Calculated properties

Within HISS, a neutral palladium-site vacancy (VPd) (site 3 of 3) in tetragonal Pd4Sr2GeAs3 [P-4m2] (supercell size: 30 atoms) is found to have a density of states within about 0.4 eV of the Fermi energy of 0.390 states/eV per atom.
Within DFT (PBEsol), monoclinic ordered Al0.75Ga0.25P0.25As0.75 [Cm] is found to have a harmonic average of the effective mass of holes over crystal directions of 0.233 m_0.
Within PET-OMat-S (machine-learned potential), tetragonal RuWV4 [P4/mmm] (remark: without LO-TO splitting) is found to have a top zone-centre optical mode of 326 1/cm.
Within rev-vdW-DF2, 6R-TaS2 is found to have a density of states within about 0.4 eV of the Fermi energy of 0.514 states/eV per atom.
Within r²SCAN+D3(BJ)-ATM, antimony replacing sulfur (SbS) (next to 2 In and 1 Sc) in monoclinic InScS3 [Cc] (site fraction 1/18) is found to have a total spin moment per cell of 1 μB and a max. atomic spin moment ms of 0.349 μB.
Within r2SCAN meta-GGA, the (1 1 0) orthorhombic Mo6NbTaTi surface [Fmm2] (8.6 Å thick film) is found to have a density of states within about 0.2 eV of the Fermi energy of 0.803 states/eV per atom.
Within PBEsol+SOC, monoclinic Ga4Ba3Si2 [C2/m] is found to have a density of states within about 0.4 eV of the Fermi energy of 0.507 states/eV per atom.
Neutral oxygen at an interstitial site (O_i) in orthorhombic ordered In0.5Ga0.5P0.75As0.25 [Fmm2] (supercell size: 32 atoms) was studied in OFR2, where its theoretical largest energy gap near the Fermi level equals 0.830 eV and its theoretical energy gap between occupied and unoccupied states equals 0.830 eV.
Within DFT (PBEsol), tetragonal ordered Cu4Si0.5Ge0.5 [P4/m] is found to have an E_form of -0.1 eV atom⁻¹.
The (100) surface of marcasite-type NiSe2 [Pnnm] (12.1 Å film) was studied in r²SCAN+rVV10, where its density of states within about 0.2 eV of the Fermi energy equals 0.695 states/eV per atom.
Scandium replacing vanadium (Sc_V) in orthorhombic VMgO3 [Cmcm] (site fraction 1/8) was studied in AM05 (remark: doubtful: it includes the strain energy of another functional's geometry), where its ΔE_sub equals -2.1 eV.
A neutral sulfur-site vacancy (VS) (site 4 of 5) in monoclinic ordered CdS0.625Te0.375 [Cm] (supercell size: 32 atoms) was studied in DFT (PBEsol), where its theoretical largest energy gap near the Fermi level equals 0.342 eV and its theoretical energy gap between occupied and unoccupied states equals 0.342 eV.
Within DFT (PBEsol), phosphorus replacing selenium (PSe) (site 1 of 3) in trigonal HgCd5Se3Te3 [P3m1] (site fraction 1/9) is found to have a ΔE_sub of 1.8 eV.
Within DFT (PBEsol), a neutral yttrium antisite on the palladium site (YPd) (next to 3 Tl and 6 Y) in trigonal TlPdY [P31m] (pure-element reservoirs, 27-atom supercell) is found to have a formation enthalpy of 2.9 eV.
the (10-11) rhombohedral AgPt surface [R-3m] (7.2 Å thick film) was studied in r2SCAN meta-GGA, where its average nearest-neighbor distance ⟨dNN⟩ equals 2.726 angstrom, its extent of the slab's atomic coordinates along the surface normal equals 6.579 angstrom and its shortest interatomic contact equals 2.673 angstrom.
Within DFT (PBEsol), the (1 1 0) tetragonal ordered Ta0.8Nb0.2Mo surface [P4/mmm] (4.5 Å thick film) (remark: doubtful) is found to have a density of states within about 0.2 eV of the Fermi energy of 1.469 states/eV per atom.